{"compound": "the gas-phase reaction RuCp2 → RuCp + Cp", "method": "PBE0-D3(BJ)", "remark": "not checked against measurements", "bond-breaking enthalpy at 298 K [kJ/mol]": 578.4, "entropy of reaction at 298 K and 1 bar [J/(mol K)]": 242}